{"compound": "In16RuMo7O48", "space_group": "Cmmm", "method": "r2SCANh", "computed bandgap energy [eV]": 1.20}
{"compound": "Si15C12N4", "space_group": "I-43m", "method": "HSE06 hybrid DFT", "computed bandgap energy [eV]": 2.83}
{"compound": "BaAcMgFeO5", "space_group": "P4mm", "method": "HSE06 hybrid DFT", "computed bandgap energy [eV]": 3.44}
{"compound": "Sc6Rh8Pb3", "space_group": "P-3m1", "method": "r2SCAN meta-GGA", "computed bandgap energy [eV]": 0.00}
{"compound": "ScV3O9", "space_group": "P-1", "method": "r2SCAN+U", "computed bandgap energy [eV]": 2.74}
{"compound": "Cu3ScS3", "space_group": "P63/mmc", "method": "HSE06 hybrid DFT", "computed bandgap energy [eV]": 0.00, "experimental value": "Cu3ScS3 (trigonal, P-3): band gap 1.86 eV (thermal gap from conductivity)"}
{"compound": "KMo2SbSe", "space_group": "P-6m2", "method": "HSE06 hybrid DFT", "computed bandgap energy [eV]": 0.05}
{"compound": "Rb6Mo2O9", "space_group": "Fm-3m", "method": "HSE06 hybrid DFT", "computed bandgap energy [eV]": 2.95}
{"compound": "GaHfSe3", "space_group": "R-3", "method": "HSE06 hybrid DFT", "computed bandgap energy [eV]": 1.18}
{"compound": "skutterudite CoAs3", "method": "HSE06 hybrid DFT", "computed bandgap energy [eV]": 0.61, "experimental value": "band gap 0.25 eV (skutterudite, approximate)"}
{"compound": "Hf2Cu2Ga3", "space_group": "Cmcm", "method": "r2SCAN meta-GGA", "computed bandgap energy [eV]": 0.00}
{"compound": "Na6Ga3Al3Te4O24", "space_group": "I-43d", "method": "HSE06 hybrid DFT", "computed bandgap energy [eV]": 4.41}